Computed values

Pb4Cd2Se5Te (space group P-3m1); DFT-r2SCAN; mean electron effective mass: 0.17 electron masses
Mg2CdZnO4 (space group Amm2); DFT-PBEsol; mean electron effective mass: 0.23 electron masses
TiSi5C6 (space group P3m1); DFT-PBEsol; mean electron effective mass: 1.37 electron masses
SnGeHfO6 (space group P312); DFT-PBEsol; mean electron effective mass: 0.26 electron masses
AgCuBi2S2Te2 (space group C2); DFT-HSE06; mean electron effective mass: 0.46 electron masses
SnMgSeTe (space group P63mc); rVV10; mean electron effective mass: 0.33 electron masses
Pb2Zn2STe3 (space group Pm); DFT-r2SCAN; mean electron effective mass: 0.17 electron masses
CaSiF6 (space group Fm-3m); DFT-PBEsol; mean electron effective mass: 0.62 electron masses
In3Ga2AsP4 (space group Imm2); DFT-HSE06; mean electron effective mass: 0.09 electron masses
B2ClBr5 (space group Pm); rVV10; mean electron effective mass: 1.67 electron masses
Hf4N4At3Br (space group Fmm2); HSE06+D3(BJ); mean electron effective mass: 0.42 electron masses
Ge2STeSe2 (space group Cm); r2SCAN+D3(BJ); mean electron effective mass: 0.49 electron masses
KRhTe2 (space group R-3m); DFT-PBEsol; mean electron effective mass: 0.20 electron masses
MgHg2Se3 (space group Cmc21); DFT-PBEsol (remark: doubtful: the gap is so narrow that the bands may be inverted); mean electron effective mass: 0.03 electron masses
Ca2MgS3 (space group P-3m1); LMBJ; mean electron effective mass: 0.54 electron masses
Mg2LaTaO6 (space group R-3); DFT-PBEsol (remark: doubtful); mean electron effective mass: 1.05 electron masses
Ga2AlPAs2 (space group Cm); DFT-HSE06 (remark: doubtful); mean electron effective mass: 0.34 electron masses
CsLiSnBr5Cl (space group P1); DFT-r2SCAN; mean electron effective mass: 1.01 electron masses
Cs2AsNO6 (space group Pmm2); DFT (LDA); mean electron effective mass: 0.79 electron masses
CuZnCl3 (space group Cmc21); r2SCAN+D3(BJ); mean electron effective mass: 0.36 electron masses
Ba2AlNbO6 (space group Fm-3m); DFT-PBEsol (remark: doubtful); mean electron effective mass: 0.96 electron masses
NaAg3Cl3Br (space group P4/mmm); r2SCAN+D3(BJ)-ATM; mean electron effective mass: 0.28 electron masses
Bi4Te3S3 (space group Pmn21); optB86b-vdW; mean electron effective mass: 0.28 electron masses
KLiZnTe2 (space group P3m1); DFT-r2SCAN; mean electron effective mass: 0.16 electron masses
Sc4In3N7 (space group R-3m); vdW-DF2; mean electron effective mass: 0.40 electron masses
PbZn3S3Te (space group P3m1); DFT-r2SCAN; mean electron effective mass: 0.84 electron masses
RbAlGeBr6 (space group P312); DFT-r2SCAN; mean electron effective mass: 0.71 electron masses
CsKGaInCl6 (space group R3); DFT-r2SCAN; mean electron effective mass: 0.41 electron masses
ZrSn2SiO8 (space group Cmm2); DFT-r2SCAN; mean electron effective mass: 0.36 electron masses
LiAg2NbSe2S2 (space group P2); DFT (LDA) (remark: doubtful); mean electron effective mass: 1.03 electron masses
Ag2ZnHfTe4 (space group I-42m); DFT-r2SCAN; mean electron effective mass: 0.53 electron masses
Mg4TeSe3 (space group P-43m); GLLB-SC; mean electron effective mass: 0.27 electron masses